DFT results

Sc₄Al₃N₇ in Cm, neutral missing scandium atom (site 2 of 4), calculated in a cell of 42 atoms by HISS (remark: doubtful) -> computed widest gap near the Fermi level 1.235 eV, net spin moment of the cell 1 μB
In₃Ga₂AlAs₆ in P2 by r²SCAN -> computed widest gap near the Fermi level 0.596 eV, computed gap between filled and empty levels 0.596 eV
Cs₂PdCl₄ in P4/mmm, rubidium dopant on a cesium site, doped with 8.33% rubidium by HSE -> computed widest gap near the Fermi level 3.420 eV, computed gap between filled and empty levels 3.420 eV
ScSe₂, two-dimensional (2D) nanosheet by r2SCAN+D3(BJ) -> computed widest gap near the Fermi level 1.936 eV, computed gap between filled and empty levels 1.936 eV